formula & space group & case & theory & d$_{min}$(In–In) [Å] \\
\hline
La$_6$In$_2$Au$_{10}$Ag$_3$Ga$_9$ & P2, no. 3 & well-separated dopants & DFT-PBEsol & 6.214 \\
Sn$_3$InGe$_{11}$C$_3$ & P1, no. 1 & close dopant pair & DFT-r2SCAN & 2.997 \\
InGa$_5$AlSb$_7$ & Cm, no. 8 & close dopant pair & DFT-HSE06 & 4.386 \\